We ran PBE+D3(BJ) on monoclinic Bi2Sb2Se3Te3 in Cm and found that its mean layer spacing is 9.735 Å.
We ran PBE+D3(BJ) on HfZr2Se5Te in Cm and found that its mean layer spacing is 6.176 Å.
When WMoS3Te in Pm is calculated with r2SCAN+D3(BJ), the mean layer spacing is 6.546 Å.
When ZrSeS2 in Pm is calculated with r2SCAN+D3(BJ), the mean layer spacing is 9.172 Å.
When NbWS4 in Cm is calculated with PBE+D3(BJ), the mean layer spacing is 5.879 Å.
When monoclinic SbVSe4 in P2/m is calculated with PBE+D3(BJ), the mean layer spacing is 5.596 Å.
We ran PBE+D3(BJ) on monoclinic WTaS4 in Cm and found that its mean layer spacing is 5.916 Å.
When GeSSe in P2/m is calculated with PBE+D3(BJ), the mean layer spacing is 5.878 Å.